| formula | space group | functional | remark | result |
|---|---|---|---|---|
| TiV2C2 | Immm | LAK | doubtful: it includes the strain energy of another functional's geometry | heat of formation -0.7 eV per atom |
| Ba$_{3}$CaF$_{8}$O$_{6}$W$_{2}$ | P1 | r2SCAN meta-GGA | - | cell parameter a 7.057 angstrom; lattice parameter b 7.217 angstrom; c-axis length 7.395 angstrom; mass density 5.916 g/cm³; mean distance to the closest neighbouring atom 2.129 angstrom |
| AlMoNb$_{2}$ | Fm$\bar{3}$m | GGA-PBEsol | - | lowest zone-centre optic mode frequency (negative when imaginary) 122.9 1/cm |
| Mg2Au2Ga | P4/mbm | DFT-LDA | - | heat of formation -0.4 eV per atom |